Simulation summary

According to r2SCAN+rVV10, P42/nmc tetragonal HfO₂, Yb on 18.8% of cation sites, compensating O vacancies on 4.69% of O sites (zero stress, one Hf₂₆Yb₆O₆₁ special quasirandom structure (SQS)) (remark: the tetragonal cell is distorted, and is tetragonal only on average; nearer to cubic than to tetragonal) has an effective coordination number of Yb of 7.4, a mean bond length of Yb of 2.287 Å, an effective coordination number of Hf of 6.8, a mean bond length of Hf of 2.140 Å, an effective coordination number of O of 3.6 and a mean bond length of O of 2.161 Å.

At the r2SCAN+rVV10 level, P42/nmc tetragonal ZrO₂, Yb on 18.8% of cation sites, compensating O vacancies on 4.69% of O sites (zero stress, one Zr₂₆Yb₆O₆₁ special quasirandom structure (SQS)) (remark: nearer to cubic than to tetragonal) shows an effective coordination number of Yb of 7.7, a mean bond length of Yb of 2.298 Å, an effective coordination number of Zr of 6.8, a mean bond length of Zr of 2.155 Å, an effective coordination number of O of 3.6 and a mean bond length of O of 2.178 Å.

At the r2SCAN+rVV10 level, P42/nmc tetragonal Hf₀.₅Zr₀.₅O₂, Yb on 6.25% of cation sites, compensating O vacancies on 1.56% of O sites (zero stress, one Hf₁₅Zr₁₅Yb₂O₆₃ special quasirandom structure (SQS)) shows an effective coordination number of Yb of 7.6, a mean bond length of Yb of 2.290 Å, an effective coordination number of Hf of 6.6, a mean bond length of Hf of 2.138 Å, an effective coordination number of Zr of 6.9 and a mean bond length of Zr of 2.162 Å.